Calculated properties

When the (0 1 0) surface of Nb$_3$WMo$_6$ (space group P2$_1$/m) (4.5 Å thin film) is calculated with HSE12s, the DOS within ~0.2 eV of E$_F$ is 1.105 states/eV per atom.
We ran DFT-HSE06 on the (100) surface of RaMnSbF (space group P4/nmm) (6.7 Å film) (remark: not the ground state) and found that its theoretical E$_g$ is 0.00 eV.
When Ti6PdBi (space group Pm-3) is calculated with r2SCAN+SOC, the DOS within ~0.4 eV of E$_F$ is 1.018 states/eV per atom.
When Nb$_3$FeNi (space group Fmmm) is calculated with SevenNet-l3i5 (machine-learned potential), the highest Γ-point phonon frequency of the simulation cell is 348.3 cm^-1.
We ran HISS on titanium replacing niobium ($\mathrm{Ti_{Nb}}$) in HfNbCS (space group P$\bar{6}$m2) (1 in every 8 substituted) and found that its DOS within ~0.4 eV of E$_F$ is 0.262 states/eV per atom.
When the (11$\bar{2}$0) surface of Rb$_2$KAt$_3$ (space group P$\bar{3}$m1) (7.8 Å thin film) is calculated with rev-vdW-DF2 (remark: doubtful: it includes the strain energy of another functional's geometry), the specific surface energy is 0.23 J/m².
We ran DFT-HSE06 on a neutral Li interstitial in SnGe (space group Cm) (36-atom cell, Sn-rich) (remark: doubtful: it includes the strain energy of another functional's geometry) and found that its formation energy E$_f$ is -0.19 eV.
We ran DFT-r2SCAN on gold replacing hafnium ($\mathrm{Au_{Hf}}$) in cotunnite HfO$_2$ (1 in every 8 substituted) (remark: doubtful: two programs disagree under PBEsol) and found that its ΔE$_{sub}$ is 13.04 eV.